crystal	case	functional	remark	result
5-layer stack of BN in Ab Ca Ab Bc Ca stacking	stacking sequence read from the bottom up, capital letters denote anions	r2SCAN+rVV10	-	a (fixed at the monolayer value) 2.498 Å; dipole potential step (upper vacuum relative to lower vacuum) 248.7 mV; OOP 2D polarization (positive when pointing up) 2.202 pC/m
5-layer stack of WSe2 in AbA CaC BcB CaC AcA stacking	stacking sequence read from the bottom up, capital letters denote anions	r2SCAN+rVV10	-	a (fixed at the monolayer value) 3.303 Å
multilayer MoS2 (N = 4 layers) in AbA/BcB/CaC/AbA registry	stacking sequence read from the bottom up, capital letters denote anions	r2SCAN+rVV10	-	a (fixed at the monolayer value) 3.171 Å; dipole potential step (upper vacuum relative to lower vacuum) -166.9 mV; OOP 2D polarization (positive when pointing up) -1.478 pC/m
AbA BcB CbC AcA polytype of 4-layer WS2	stacking sequence read from the bottom up, capital letters denote anions	LDA	not checked against measurements	a (fixed at the monolayer value) 3.131 Å; dipole potential step (upper vacuum relative to lower vacuum) 0.0 mV; OOP 2D polarization (positive when pointing up) 0.000 pC/m